[r²SCAN] Ca₂Pt₂Cd (space group Immm, #71): resistivity at 300 K with current parallel to a = 8.8 μΩ·cm, 300 K resistivity in the b direction = 10 μΩ·cm, resistivity parallel to c at 300 K = 14 μΩ·cm